Computed values

crystal; symmetry; system; functional; lowest ω_opt(Γ) (< 0 if imaginary) [1/cm]
PbSe; -; sheet; DFT-PBEsol; 34.94
GaIn₂P₃; I4̄m2, #119; (001) in-plane biaxial strain of -3%; SevenNet-0 (machine-learned potential); 58.09
LiPt₆Zn; P4/mmm, #123; -; PET-OMAD-S (machine-learned potential); 75.16
NiSi₄Ti; P2/c, #13; -; MACE-MPA-0 (machine-learned potential); -80.83